monoclinic WFe2O5 (Cc), double counting: following, bands: pbesol, kelvin: 600, wavelength: 633
functional: PBEsol+DMFT at 600 K with no U on the anions, paramagnetic, at long wavelengths
n(ω→0) from DMFT: 2.43